First-principles data

compound & system & theory & remark & E$_{ads}$ − E$_{ads}$(clean surface), positive if weaker [eV] \\
\hline
Ru(CO)$_3$ on O-precovered Ru(0001) (7.9 O/nm²) & cell cross-section 1.02 nm^2 & RPBE//rev-vdW-DF2 & the same calculation in rev-vdW-DF2 missed its lab check on clean surfaces; a ligand is bound by another atom than usual & 1.10 \\